Computed values

PET-OMat-S (machine-learned potential) predicts that Ta4N3 [Fmmm, orthorhombic] has an average volume per atom of 12.0 Å³/atom.